Calculated properties

Q: What does r2SCAN give for Sc5GeO5 (C2/m)?
A: The average atomic basin volume of scandium from Bader analysis is 10.2 Å³, the average atomic basin volume of germanium from Bader analysis is 26.8 Å³ and the average atomic basin volume of oxygen from Bader analysis is 16.3 Å³.